Simulation summary

Calculations on CuClF<sub>10</sub> (#14) with HSE yield a computed minimum direct energy gap of 1.87 eV and a computed band gap in the presence of spin-orbit coupling of 1.81 eV.
With HSE, we obtain for CsRb2Ge2Cl7 (C2/m) a computed minimum direct energy gap of 2.39 eV and a computed band gap in the presence of spin-orbit coupling of 2.34 eV.